Computed values

Calculations on the (100) surface of WRuN [P4/nmm] (5.7 Å film) with PBE+rVV10L (remark: doubtful: the cells may differ in a second way, such as a distortion that only some of them made, so their differences needn't come from the stated change) yield a vacuum work function of 5.05 eV.
With DFT (PBE), we obtain for substitutional antimony on the phosphorus site in hexagonal Na3P (sublattice concentration 1/6) an a-axis lattice constant of 5.034 Å, a lattice constant c of 8.960 Å, a mean dopant–neighbour distance over the 11 closest atoms of 3.193 Å and a relative change in volume per atom of 4.399 %.
Calculations on Li2 S3 Sb2 Se1 [Pm] with PET-OMat-S (machine-learned potential) yield a maximum zone-centre phonon frequency ω_max of the modelled cell of 342.2 cm-1.
Calculations on a (11-20) slab of Cr1 N1 [P-6m2] (5.3-Å-thick slab) with DFT (PBE) (remark: doubtful) yield a vacuum work function of 4.55 eV.
Calculations on beta-Hg [I4/mmm] with DFT-LDA yield a N(E) within ~0.2 eV of E_F of 0.239 states/eV per atom and an avg. Fermi velocity v_F of 11.56 10⁵ m/s.
Calculations on a neutral vacant boron site in B3 C3 Ca1 [R3m] (28-site supercell, all Δμ = 0 relative to the elemental phases) with DFT (PBE) (remark: doubtful: it includes the strain energy of another functional's geometry) yield a ΔE_f of 1.28 eV.
Calculations on a (110) slab of chalcopyrite-type ZnSnP2 (6.0-Å-thick slab) with HSE06@PBE yield an electron affinity (EA) of 4.94 eV. Experiment gives ZnSnP2 (chalcopyrite, I-42d) an electron affinity of 4.25 eV.
Calculations on a neutral vacant sulfur site (site 2 of 2) in a sheet of As2 S3 (30-atom simulation cell) with revPBE+D3(BJ) yield a VBM depth below vacuum of 5.69 eV.
Calculations on a neutral scandium antisite on the aluminum site in Al2 Ga3 N6 Sc1 [P31m] (36-atom simulation cell) with DFT (r2SCAN) yield a theoretical max. energy gap near E_F of 3.136 eV and a theoretical electronic gap between occupied and empty levels of 3.136 eV.
Calculations on a (100) slab of Ge1 Pd1 Pt1 Si1 [Pmn2_1] (7.1-Å-thick slab) with DFT (PBEsol) yield a surface energy of 1.53 J m⁻².
With vdW-DF-cx, we obtain for a (001) slab of HfGa2-type TiAl2 (12.2-Å-thick slab) (remark: doubtful: it includes the strain energy of another functional's geometry) a surface energy of 1.96 J m⁻².
With PBE+D3(BJ), we obtain for substitutional lead on the bismuth site in Bi1 Se4 Ta1 [P-6m2] (doped at 1 in 4, biaxially strained by -1.5% in the (0001) plane) a N(E) within ~0.4 eV of E_F of 0.671 states/eV per atom.